Calculated properties

Within DFT (PBEsol), AlAu2Zr (space group #225) is found to have a mean density of states in a window of roughly ±0.2 eV centred on E_F of 0.339 states/eV per atom, an avg. Fermi velocity v_F of 6.985 10⁵ m/s, an unscreened plasma energy averaged over polarisation directions of 5.362 eV and a directionally averaged resistivity–mean free path product of 13.80 10⁻¹⁶ Ω m².
Within PET-OMAD-S (machine-learned potential), SnMgCa (space group #186) is found to have a Hill-averaged shear modulus G_H of 29.59 GPa, a VRH Young's modulus of 70.79 GPa, an elastic stiffness constant C11 of 86.90 GPa, an elastic stiffness constant C12 of 32.43 GPa, an elastic stiffness constant C13 of 16.15 GPa and an elastic stiffness constant C33 of 58.23 GPa.
Within SevenNet-0 (machine-learned potential), ordered BiAl0.75Ga0.25O3 (space group #2) is found to have a formation energy of -2.0 eV/atom.
Ba3TiZr2O9 (space group P-3m1) was studied in DFT (r2SCAN) (remark: doubtful), where its direction-averaged hole mass m_h (harmonic mean) equals 1.261 m_0.
Within optB88-vdW, SnGe2C5 (space group #160) (remark: doubtful: it includes the strain energy of another functional's geometry) is found to have a formation energy of 1.0 eV/atom.
Within PET-OMat-S+D3(BJ) (machine-learned potential), Ga5PSb4 (space group I-4) is found to have an atomic volume of 27 Å³ per atom.
TiAl3-type Ni3Ta (biaxial ε_∥ = +2.4%, (100) plane) was studied in DFT (r2SCAN) (remark: without LO-TO splitting), where its highest-frequency Γ mode without LO–TO splitting equals 252 cm⁻¹.
ScHfSnN (space group P63mc) was studied in DFT (r2SCAN), where its mean density of states in a window of roughly ±0.2 eV centred on E_F equals 0.373 states/eV per atom.
Mg2BN2Br (space group #15) was studied in MACE-MPA-0 (machine-learned potential), where its formation energy equals -1.2 eV/atom.
Li4OI2 (space group I4/mmm) was studied in DFT-LDA, where its frequency of the lowest Γ-point optical mode (negative values denote imaginary frequencies) equals 67.67 cm⁻¹, its average high-frequency dielectric constant equals 4.345, its directionally averaged long-wavelength refractive index equals 2.085 and its n_e − n_o equals -0.003.
silver arsenate (space group #218) (biaxial ε_∥ = +1%, (001) plane) was studied in DFT (r2SCAN) (remark: doubtful: two programs disagree under PBEsol), where its minimum first-shell distance around Ag equals 2.356 Å.
Within SevenNet-0 (machine-learned potential), ordered ZrTa2.5Nb0.5O6 (space group #1) is found to have a polycrystalline transverse sound velocity of 2.280 km/s and an elastic-constant Debye temperature T_D of 313.8 K.
Within DFT (r2SCAN), Be2Zn3Se4Te (space group Imm2) (remark: without LO-TO splitting) is found to have a highest-frequency Γ mode without LO–TO splitting of 528 cm⁻¹.
IrGe2 (space group #191) was studied in hybrid DFT (HSE06), where its frequency of the lowest Γ-point optical mode (negative values denote imaginary frequencies) equals -110.3 cm⁻¹.
Within SCAN, In2CuLiTe2Se2 (space group #42) (remark: doubtful: it includes the strain energy of another functional's geometry) is found to have a mixing energy relative to LiCuIn2Te4 and LiCuIn2Se4 in the I-42m structure of 15.91 meV atom⁻¹.
Within MACE-MPA-0 (machine-learned potential), ordered Zn0.5Cd0.5Ga2O4 (space group #12) is found to have an atomic volume of 11 Å³ per atom.
Mg2ZnCdTe4 (space group Pm) was studied in SevenNet-l3i5 (machine-learned potential), where its polycrystalline transverse sound velocity equals 1.678 km/s and its elastic-constant Debye temperature T_D equals 173.5 K.
BiSrRaAsO6 (space group #146) was studied in PET-MAD-S 1.6 (machine-learned potential) (remark: without LO-TO splitting), where its highest-frequency Γ mode without LO–TO splitting equals 638 cm⁻¹.
Au2Pd3Ti (space group #65) was studied in hybrid DFT (HSE06) (remark: without LO-TO splitting), where its highest-frequency Γ mode without LO–TO splitting equals 219 cm⁻¹.
GaB3P2Sb2 (space group #35) was studied in PET-OMAD-S (machine-learned potential), where its elastic-constant Debye temperature T_D equals 458.8 K.
Within r2SCAN+SOC, Zn2Ag3Ta (space group #123) is found to have a mean density of states in a window of roughly ±0.2 eV centred on E_F of 0.383 states/eV per atom.
Pt2Hf (space group #63) was studied in DFT (PBEsol), where its frequency of the lowest Γ-point optical mode (negative values denote imaginary frequencies) equals 55.12 cm⁻¹, its electron-phonon interaction constant lambda equals 0.787 and its electron mean free path λ (300 K) equals 3.578 nm.
Within LAK, tantalum digermanide (space group #70) is found to have a mean density of states in a window of roughly ±0.2 eV centred on E_F of 0.287 states/eV per atom.
Within DFT (r2SCAN), AgCd2Fe (space group #123) is found to have a B_0 of 92 GPa.